| crystal | symmetry | functional | calculated direct gap E_g^dir [eV] |
|---|---|---|---|
| Si2Se | Cmcm | hybrid DFT (HSE06) | 0.56 |